Calculated properties

We ran r2SCAN on Cd5PbS6 [R3, rhombohedral] and found that its hole mass (harmonic mean over directions) is 1.423 m_e.

We ran r2SCAN+rVV10 on LiAs3O8 [C2/m, monoclinic] (remark: doubtful) and found that its hole mass (harmonic mean over directions) is 2.021 m_e.

We ran r2SCAN+D3(BJ)-ATM on ZnMg3SeTe3 [R3m, rhombohedral] and found that its hole mass (harmonic mean over directions) is 0.399 m_e.

When VMgKO4 [Cmcm, orthorhombic] is calculated with PBEsol, the hole mass (harmonic mean over directions) is 2.049 m_e.

We ran PBEsol on Zn2CdTe3 [C2221, orthorhombic] and found that its hole mass (harmonic mean over directions) is 0.170 m_e, its shear modulus (Hill average) is 20.03 GPa, its Young's modulus (Hill average) is 52.61 GPa, its Poisson's ratio (Hill average) is 0.313 and its longitudinal speed of sound in a polycrystal is 3.563 km/s.

When HgSnBaO2Cl2 [Cm, monoclinic] is calculated with r2SCAN (remark: doubtful), the hole mass (harmonic mean over directions) is 1.673 m_e.

We ran MGGAC on SrCaSF2 [I4mm] (1 + 1 superlattice) (remark: doubtful) and found that its hole mass (harmonic mean over directions) is 1.072 m_e.

When In2SSe2 [Imm2, orthorhombic] is calculated with PBEsol (remark: doubtful), the hole mass (harmonic mean over directions) is 1.112 m_e.